With rev-vdW-DF2//r²SCAN+rVV10, we obtain for tricarbonyl(trimethylenemethane)ruthenium adsorbed on a full inhibitor layer of 1,3-dimethylimidazol-2-ylidene (bound by IMe + H* → C5H9N2*; 0.7 per nm²) on a-SiO2 with a surface OH coverage of 4.1 per nm² (1.45 nm² surface unit cell) (remark: not checked against measurements; one patch of a glass that a learned potential made; the slab has a lower form) an adsorption energy for molecular (undissociated) adsorption, negative if favourable of -0.64 eV.